Computed values

[r2SCAN+rVV10] Si(111) capped by a monolayer of H, one on each topmost Si, etch step (*Si)SiF3 + H2O(g) → *SiH + SiF3(OH)(g) (H2O breaking the last Si-Si back bond; once the site has reacted with 2 HF), 1.15 nm² supercell: zero-point correction to the activation barrier (from the adsorbed state) = -0.07 eV, zero-point correction to the transition-state energy (relative to the separated reactants) = -0.01 eV, zero-point correction to the adsorption energy before reaction = 0.06 eV, zero-point correction to the reaction energy (from the separated reactants to the separated products) = -0.01 eV
[r2SCAN+rVV10] amorphous SiO₂ surface bearing 4.1 OH groups per nm², reaction O-SiMe(OMe)2* + H2O → O-SiMe(OH)(OMe)* + MeOH (co-reactant's ligand exchange; following O-H* + SiMe(OMe)3 → O-SiMe(OMe)2* + MeOH; the grafted Si is bonded to one O of the surface), 1.45 nm² supercell (remark: one patch of a glass that a learned potential made): zero-point correction to the activation barrier (from the adsorbed state) = -0.05 eV, zero-point correction to the transition-state energy (relative to the separated reactants) = 0.05 eV, zero-point correction to the adsorption energy before reaction = 0.10 eV, zero-point correction to the reaction energy (from the separated reactants to the separated products) = 0.05 eV
[r2SCAN+rVV10] clean Si(001)-2×1, with one Ge atom in the nearest like top site that isn't bonded to the site, reaction BH3(g) → BH2* + H* (dissociative adsorption) at the two atoms of one dimer (bare Si and bare Si), 2.36 nm² cell: zero-point correction to the activation barrier (from the adsorbed state) = -0.05 eV, zero-point correction to the transition-state energy (relative to the separated reactants) = 0.06 eV, zero-point correction to the adsorption energy before reaction = 0.10 eV, zero-point correction to the reaction energy (from the separated reactants to the product) = 0.07 eV